perovskite BaTiO3 with 2 Pb for Ba in 8 formula units (one quasi-random cell, stress-free) was studied in DFT (LDA) (remark: not checked against measurements), where its formation energy relative to 0.75 perovskite BaTiO3 + 0.25 perovskite PbTiO3 equals 9.2 meV per formula unit.

Within LAK on r2SCAN geometries, a Ga atom (neighbours O at 1.80, 1.89 and 1.90 Å; H at 1.60 Å; nearest metal Zn at 3.05 Å; 1.6 Å from the defect) at an O vacancy holding one H (charge -1; as H on metal; the missing O was bonded to 3 In and 1 Ga; nearest metals In at 2.0 Å, Ga at 2.1 Å, In at 2.2 Å, In at 2.2 Å and Zn at 3.3 Å) in amorphous indium gallium zinc oxide with an atomic ratio of In:Ga:Zn = 3:1:2 (remark: such values missed their lab check; a learned potential made the glass; it may ionize in a larger cell; metals trap two of the electrons, and in HSE06 such forms are almost never as stable as charge +1) is found to have a NQCC C_Q for Ga-71 of 26.5 MHz and an EFG tensor asymmetry of 0.71.

The reaction Zn* + 2 F* + 2 PMe3(g) → ZnF2(PMe3)2(g) at the added Zn atom (originally bonded to 5 F) on ZnF2(110) with a single ZnF2 unit added (1.65 nm² surface cell) was studied in HSE06-D3(BJ)//r2SCAN+rVV10 (remark: not checked against measurements), where its overall reaction energy, normalized per atom removed equals 0.20 eV.

Within r2SCAN ΔSCF on r2SCAN+rVV10 geometries, a C atom (in C3H8N; bonded to 3 H and C) of the adsorbed product of the step Hf(NEtMe)4 → Hf(NEtMe)3* + NEtMe* on siloxane-terminated α-quartz SiO2(0001) surface (adsorbed at a surface density of 0.70 × 10¹⁴ per cm²) (remark: its lab check passed, but had no case like this; the product may have lower forms) is found to have a binding energy Eb of the carbon 1s level with respect to the vacuum level of the surface without adsorbates (calibrated to one measured line) of 290.88 eV.

Within CCSD(T)//ωB97X-D3(BJ), the gas-phase dissociation SeH(NEt2) → SeH + NEt2 (remark: not checked against measurements) is found to have a bond strength (BDE, 0 K) of 2.03 eV.

the reaction CH3OH* → CH2OH* + H* on Ru(0001) precovered with 5.9 C2H5 per nm² (1.02 nm² cell) was studied in rev-vdW-DF2 (remark: the barrier may be too high, as the path starts above the reactants' lowest state), where its dTS(C-H), breaking bond equals 1.59 Å, its TS imaginary mode frequency with a frozen slab (absolute value) equals 815 cm⁻¹, its net charge on the adsorbate at the saddle point (Bader partitioning) equals -0.18 e and its zero-point vibrational energy correction to the forward reaction barrier equals -0.16 eV.

The reaction O-H* + Sn(OMe)4 → O-Sn(OMe)3* + MeOH (first ligand exchange) on hydroxyl-terminated β-Ga2O3(010), 5.8 terminal OH and 5.8 bridging OH per nm² (1.37 nm² surface cell) was studied in ωB97M-V//r2SCAN+rVV10 (remark: r2SCAN+rVV10 missed its lab check on barriers; a higher saddle may lie on the way; other bonds change too; the path ends above the lowest product, and the step's own rise may be far lower), where its overall energy barrier including desorption (largest rise from any state to a later one) equals 3.03 eV.

The band of the Si-N stretch of NH2 bonded to Si (mixed with the motion of the slab's own bonds; one mode per cell) at the reacting site before the step N-H* + B2H6 → N-B2H5* + H2 on (0001) surface of β-Si3N4 bearing 6.0 NH2 and 6.0 NH per square nanometer (cell area 1.5 nm²) was studied in DFT (PBEsol) (remark: such values missed their lab check in r2SCAN+rVV10), where its harmonic vibrational wavenumber ν̃ equals 821 cm⁻¹.

Within r2SCAN+rVV10, Mg_6 on Si(111):CH3, one CH3 per outermost Si atom (energetically best mounded or standing shape) (remark: the heaped form may be barely stable, or a saddle) is found to have a shortest Mg-Mg distance in the cluster of 2.90 Å, a shortest distance to a surface H atom of 2.96 Å, a cluster net charge from Bader analysis of 0.15 e, a cluster net spin magnetic moment from Hirshfeld analysis of 0.0 μ_B and a cluster adhesion energy referenced to the unrelaxed gas-phase cluster in its supported shape (positive means bound) of 0.51 eV.

gas-phase ligand exchange between SiF4 and SiH2I2 to form SiF3I and SiH2FI was studied in PW6B95-D3(BJ)//ωB97X-D3(BJ) (remark: not checked against measurements), where its enthalpy barrier at 298 K with respect to the free reactants on the singlet potential energy surface equals 154.1 kJ/mol.

Within transition-state theory on PBEsol, V/V(110), single adatom at a close-packed step (remark: the same calculation in r2SCAN+rVV10 missed its lab check on barriers; functionals disagree on its spin; the prefactor is assumed, and may be tenfold off) is found to have a Γex per path for step descent at 25 °C of 4e+08 s⁻¹, a Γex per path for step descent at 100 °C of 2.3e+09 s⁻¹, a Γex per path for step descent at 250 °C of 1.7e+10 s⁻¹ and a Γex per path for step descent at 400 °C of 5.1e+10 s⁻¹.

The ligand transfer F* + TiCl4 → Cl* + TiFCl3, which hands Cl to a top Cd atom (originally bonded to 7 F) on (111) surface of CdF2 (1.50 nm² surface cell) was studied in transition-state theory on HSE06-D3(BJ)//r2SCAN+rVV10 (remark: r2SCAN+rVV10 missed its lab check on barriers; a higher saddle may lie on the way; the products lie above the transition state), where its common logarithm of the elementary-step rate constant in s⁻¹ at 150 °C, referenced to the adsorbed state equals 5.5, its common logarithm of the elementary-step rate constant in s⁻¹ at 250 °C, referenced to the adsorbed state equals 7.0 and its common logarithm of the elementary-step rate constant in s⁻¹ at 350 °C, referenced to the adsorbed state equals 8.0.

substitutional Sn on the S site in a freestanding puckered SnS monolayer was studied in dielectric-dependent range-separated hybrid r2SCAN (remark: a charge is only barely stable; such values missed their lab check), where its transition level ε(+/0) measured from the VBM equals 1.04 eV, its transition level ε(+/0) measured down from the CBM equals 2.04 eV and its charge-state transition energy E(+1/0) on the absolute vacuum scale equals -4.63 eV.

Within RPBE//r2SCAN+rVV10, CoSi2(111) with Si–Co–Si trilayer termination and 24.6 O atoms nm⁻² adsorbed on the initially clean surface (1.10 nm² surface cell) (remark: a rebuilt layer, which a real surface needn't reach; the slab may be too thin) is found to have a WF of 5.02 eV and a modification-induced work function change, ΔΦ of -0.03 eV.

Within RPBE ΔSCF on r2SCAN+rVV10 geometries, a Co atom (bonded to N and 3 C) of intact adsorbed Co(CO)3(NO) on clean (111) surface of rhodium (adsorbed at a surface density of 1.01 × 10¹⁴ per cm²) (remark: not checked against measurements; at best metastable, as a reacted form is lower; less sure for a transition metal in a compound) is found to have a ΔBE(Co 2p3/2) vs. Co bonded to N and 3 C in Co(CO)3(NO)(g) (adsorbate-free surface work function added) of -3.49 eV.

An O atom (neighbours Ga at 1.90 Å (which has 5 O), In at 2.15 Å (6 O), Zn at 2.20 Å (5 O), In at 2.27 Å (5 O)) in amorphous In-Ga-Zn oxide (In:Ga:Zn = 3:2:1) (defect-free, quenched sample 3, 1 eV broadening, energy scale calibrated to ZnO's measured peak) was studied in LAK with a full core hole on r2SCAN geometries (remark: not checked against measurements; a learned potential made the glass), where its O K-edge σ_abs at peak 1 of 4 equals 1.23 Mb, its peak absorption cross section at the oxygen K edge (2nd peak out of 4) equals 0.60 Mb, its O K-edge absorption cross section at the 3rd of 4 peaks equals 0.57 Mb and its σ_peak (O K-edge, peak 4 of 4) equals 0.41 Mb.

Within hybrid DFT (HSE06), a substitutional La impurity at the Al site (La_Al) in α-Al2O3 (lowest-energy structure taken separately for each charge) (remark: the supercell may bias an open shell's anisotropy; not checked against measurements) is found to have a lowest of the three principal elastic dipole components, charge +2, Fermi level pinned to the VBM (positive = lattice dilation) of 25.9 eV, a middle principal elastic dipole moment at charge +2, Fermi level at VBM (sign convention: positive expands the crystal) of 31.4 eV and a largest eigenvalue of the defect force-dipole tensor at charge +2, with the Fermi level at the valence band edge (positive when the defect expands the lattice) of 38.9 eV.

the splitting of a free SiH(NiPr2) molecule into neutral Si(NiPr2) and H fragments was studied in CCSD(T)//ωB97X-D3(BJ) (remark: not checked against measurements), where its bond strength (BDE, 0 K) equals 3.22 eV.

Within harmonic transition-state theory on RPBE//rev-vdW-DF2, the reaction H2O* + O* → 2 OH* on Si-terminated TaSi2(10-12) precovered with 11.8 O per nm² (1.53 nm² cell) (remark: the surface itself rearranges; the layer rearranges into a lower form than its reference; the layer has a lower arrangement that the search missed; the barrier may be too low, as DFT didn't follow the whole path) is found to have a log10(kf/s⁻¹) at 200 °C, per site at unit coverages of 5.5, a log10(kf/s⁻¹) at 300 °C, per site at unit coverages of 6.7, a log10(kf/s⁻¹) at 400 °C, per site at unit coverages of 7.6 and a log10 of the reverse rate constant in s⁻¹ at 300 °C, per site at unit coverages of -8.4.

Within dielectric-dependent range-separated hybrid r2SCAN, C on S's site in free-standing monolayer MoS2 (2H) under 4% biaxial tension (remark: such values missed their lab check) is found to have a transition level ε(0/-) measured from the VBM of 1.55 eV, a transition level ε(0/-) measured down from the CBM of 0.21 eV and a charge-state transition energy E(0/-1) on the absolute vacuum scale of -4.82 eV.

Within r2SCAN+rVV10, the reaction AsH2C(CH3)3(g) + CH3* → AsHC(CH3)3* + CH4(g) (exchange with a surface group; the molecule's H atom bonds to the surface group's C atom, and the rest of the molecule stays on the surface) at a surface In atom at the trench's edge on otherwise adsorbate-free β2(2×4) InAs(001) (neighbouring As site occupied by H, cell area 2.96 nm²) (remark: not checked against measurements) is found to have an activation energy from the adsorbed state of 1.31 eV, a relative energy of the transition state (zero = separated reactants) of 0.34 eV and a reverse activation energy from the adsorbed products of 1.37 eV.

an isolated slab of 6 cation layers cleaved from bulk rutile GeO2 (P42/mnm) along the (110) plane (p(2×1), clean surfaces, 1 Si on Ge sites per 36 Å², dopants one cation layer below the surface) was studied in one-shot HSE06 on r2SCAN+rVV10 orbitals and geometries (remark: not checked against measurements; the k-mesh can miss a band edge), where its ionization energy (IE) on the side nearer the dopant atoms equals 9.14 eV, its VBM depth below the far-side vacuum level equals 9.07 eV, its electron affinity (EA) at the face closest to the dopants equals 5.75 eV, its EEA at the face opposite the dopant side equals 5.68 eV and its calculated band gap (counting any surface states) equals 3.39 eV.

Within rev-vdW-DF2, the band of the antisymmetric Hf-O stretch of O bonded to three Hf and Mo (mixed with the Hf-F stretch of F bonded to Hf and Mo; one mode per cell) at the reacting site after the step MoF6 → MoF5* + F* on clean (-111) facet of m-HfO2 (cell area 1.3 nm²) (remark: such values missed their lab check in r2SCAN+rVV10; other bonds also changed, which the equation doesn't show; the product may have lower forms; less sure, as it couples to atoms that were held) is found to have a harmonic vibrational wavenumber ν̃ of 543 cm⁻¹.

Within HSE06 on r2SCAN geometries, an O atom (bonded to 3 In and 1 Zn at 2.02 to 2.25 Å) in amorphous In-Ga-Zn oxide (In:Ga:Zn = 3:1:1) (defect-free, quenched sample 7) (remark: such values missed their lab check; a learned potential made the glass) is found to have a ¹⁷O quadrupole coupling constant (C_Q) of 2.77 MHz.